Simulation summary

With DFT (LDA), we obtain for AlAsBGa$_2$N$_3$ [Pm] (remark: doubtful: the gap is so narrow that the bands may be inverted) a harmonic mean of the directional hole effective masses of 0.350 m₀.